DFT-PBE gives an In2PSb(11-20) slab (R3m) (4.4 Å thick) (remark: doubtful: it includes the strain energy of another functional's geometry) a γ_surf of 0.33 J/m². DFT-PBE predicts that a neutral C interstitial in CuAlCr4S8 (F-43m) (28-atom cell, from the pure elements) has an E_form of 3.46 eV. DFT-PBEsol gives a thin (0001)-oriented layer of WSi2 (t ≈ 9 Å, outermost W atoms replaced with Ta) a near-Fermi-level density of states (DOS, window half-width ≈ 0.2 eV) of 0.677 states/eV per atom. rVV10 gives Au substituting for Pb in PbSeO3 (P21/m) (1 in 6) a net spin magnetization integrated over the cell of 1 μB and a largest local magnetic moment (spin contribution) of 0.436 μB. revPBE gives NaCuHf2Se5 (Cmcm) (remark: doubtful: it includes the strain energy of another functional's geometry) a formation energy per atom of -1.12 eV atom⁻¹. DFT-r2SCAN gives a ThNiIn(10-10) slab (P-62m) (12.5 Å thick) a mean distance to the closest neighbouring atom of 2.771 angstrom, a slab thickness between the outermost nuclei of 11.19 angstrom and a min. internuclear distance of 2.618 angstrom. PET-OMat-S+D3(BJ) (machine-learned potential) gives WSTe (R3m) a volume per atom of 20.5 A^3/atom. DFT-PBEsol predicts that Mg2CdPr (Fm-3m) has a near-Fermi-level density of states (DOS, window half-width ≈ 0.4 eV) of 2.399 states/eV per atom, a DOS spin polarization near E_F of 82.80 % and a largest local magnetic moment (spin contribution) of 2.240 μB. DFT-PBE gives Cs2Al2SO3 (R-3m) a calculated band gap of 3.48 eV. optB88-vdW gives a Co_{Al} center in ScAlO3 (R3c) (25% Co-doped) a calculated largest gap near E_F of 1.808 eV and a calculated occupied-unoccupied gap of 1.630 eV. DFT-PBEsol predicts that In3AlGaAs5 (Cm) has a VRH shear modulus G of 31.50 GPa, a Hill-averaged Young's modulus of 80.60 GPa, a frequency of the highest optical mode at Γ in the computed cell of 339.1 cm⁻¹, a ΔH_mix relative to In3Ga2As5 (Imm2) and In3Al2As5 (Imm2) of 0.416 meV/atom, a Poisson's ratio ν_H in the Hill approximation of 0.280 and an empirically predicted hardness H_V of 4.756 GPa. SCAN gives a neutral V_{Mg} center in PbMg2S3O12 (P63/m) (36 atoms per supercell, pure elements as reference) (remark: doubtful: it includes the strain energy of another functional's geometry) an E_form of 9.17 eV. DFT-PBEsol predicts that a GaN(10-10) slab (5.5 Å thick) has a valence band maximum below the vacuum level of 5.79 eV. In the lab, GaN (P63mc) shows an ionisation energy of 7.5 eV (p-type; sum of electron affinity and band gap). DFT-PBEsol gives a TaNi2(001) slab (I4/mmm) (7.8 Å thick) a mean distance to the closest neighbouring atom of 2.534 angstrom, a slab thickness between the outermost nuclei of 6.358 angstrom and a min. internuclear distance of 2.532 angstrom. DFT (LDA) predicts that a P_{S} center in TaWSSe3 (P3m1) (1 in every 4 substituted) (remark: doubtful: it includes the strain energy of another functional's geometry) has a ΔE_sub of 2.03 eV. DFT (LDA) gives a Ge(001) slab (10.1-Å-thick slab passivated with hydrogen) a valence band maximum below the vacuum level of 4.92 eV. PBE+D3(BJ) predicts that a two-dimensional (2D) nanosheet of Bi2Sb4Te9 (C2/m) (layer count 2) has an effective mass of electrons of 0.09 m₀. HSE06@PBE gives a thin (100)-oriented layer of ZrO2 (around 10 Å in thickness) a CBM depth below vacuum of 3.08 eV. r2SCAN+rVV10 predicts that a sheet of ZrNCl (R-3m) (1 layer) has a valence band maximum below the vacuum level of 6.93 eV. SevenNet-l3i5 (machine-learned potential) gives Sb substituting for Si (site 8 of 9) in GeSi3 (P3m1) (1 in 27) a ΔE_sub of 0.73 eV. DFT-PBEsol gives the (001) surface of SnSi3 (Cmcm) (8.0 Å film, hydrogen-capped) a CBM depth below vacuum of 3.57 eV. DFT-r2SCAN predicts that Ga substituting for Ir in IrO2 (P42/mnm) (1 in 8) has a lattice parameter a of 4.506 angstrom, a cell length c of 3.155 angstrom, a mean dopant-site bond length (CN = 6) of 1.973 angstrom and a change in average atomic volume of -0.816 %. DFT-PBE predicts that the (100) surface of RuNi7Si4 (C2/m) (10.1 Å film) (remark: doubtful: it includes the strain energy of another functional's geometry) has a γ_surf of 1.89 J/m². DFT-HSE06 predicts that a neutral O vacancy (next to 2 Ge) in PbGeO3 (C2/m) (30-atom cell) (remark: doubtful) has a calculated largest gap near E_F of 0.819 eV. Measurements on PbGeO3 (phase not stated) find an optical gap of 3.94 eV (powder, nanostructure, flower-like microstructures of nanorods 100-300 nm wide, optical absorption edge).